hybrid DFT (HSE06) gives a neutral La vacancy defect in CaLaPTe (space group #160) (28-atom cell) a calculated largest energy gap near the Fermi level of 0.705 eV and a calculated E_LUMO − E_HOMO of 0.094 eV. r2SCAN+D3(BJ) predicts that the (001) surface of perovskite YGaO3 (space group #62) (7.9 Å film) has a calculated E_gap of 3.25 eV.